Computed values

When vanadium-doped 2H-WSe<sub>2</sub> (P63/mmc) at a doping concentration of 2.0×10²¹ cm⁻³ (12.5% of W sites) (bulk layered compound, periodic impurities in the neutral charge state, lattice vectors from r2SCAN+rVV10 before doping, SOC off) is calculated with r²SCAN on r²SCAN+rVV10 geometries (remark: not checked against measurements; the mass is rough, as the band is strongly mixed), the band velocity relative to the undoped band's (corrected for the array's band folding, at the Fermi surface) is 0.91.
We ran LAK on r²SCAN geometries on an O atom (bonded to 2 Ga and 1 Zn; 3.01 Å from the defect) at an O vacancy (charge +2; the missing O was bonded to 1 In, 1 Ga and 2 Zn; nearest metals Zn at 1.9 Å, Ga at 2.0 Å, Zn at 2.4 Å, In at 2.5 Å and Ga at 3.2 Å) in a-InGaZnO<sub>4</sub> (remark: such values missed their lab check; a learned potential made the glass) and found that its quadrupole coupling C_Q of ¹⁷O is 5.76 MHz.
When zirconium disilicide (#63) (C49 structure, axes c < a < b, in shear on (010) along [001], other stresses relaxed) is calculated with r2SCAN, the stiffness of the softest long-wavelength acoustic wave (at 15.8% shear strain) is 35.3 GPa.
We ran HSE06+D3(BJ) on an S vacancy with added N near the interface of amorphous HfO2 on monolayer MoS2 (1.5 Å into the monolayer MoS2 from interface 1) (remark: one site in one model; not checked against measurements) and found that its binding energy (positive if bound) relative to a free N atom (charge +1 before and after) is 6.01 eV, its binding energy (positive if bound) relative to a free N atom (charge 0 before and after) is 5.91 eV, its binding energy (positive if bound) relative to a free N atom (Fermi level at the VBM of monolayer MoS2) is 6.01 eV, its binding energy (positive if bound) relative to a free N atom (Fermi level at mid-gap of monolayer MoS2) is 6.06 eV and its binding energy (positive if bound) relative to a free N atom (Fermi level at the CBM of monolayer MoS2) is 6.31 eV.